Calculated properties

- Sr2ZnN2 (space group I4/mmm, No. 139), Mn substituting for Zn: r²SCAN with HSE06 band edges (+/0) charge transition level above the VBM 0.64 eV, donor ionization energy (+/0) 1.03 eV, acceptor ionization energy (0/−) 1.38 eV, (0/−) charge transition level below the CBM 0.29 eV
- Y0.625Ca0.375TiO3 (space group Pnma, No. 62), random solid solution: r²SCAN+U mean atomic volume 11 Å³/atom